Simulation summary

BaY (Cmmm, No. 65)
functional: MACE-MPA-0 (machine-learned potential)
remark: without LO-TO splitting
ω_max(Γ): 82 cm^-1

ZrAgAl (P-6m2), +1.5% uniaxial strain along [0001]
functional: SOGGA
remark: without LO-TO splitting
ω_max(Γ): 322 cm^-1

CuBiS2 (I-42d)
functional: HSE06 hybrid DFT
remark: without LO-TO splitting
ω_max(Γ): 280 cm^-1

Al4As2NSb (I-42m, No. 121), 0.5 GPa
functional: r2SCAN meta-GGA
remark: without LO-TO splitting
ω_max(Γ): 587 cm^-1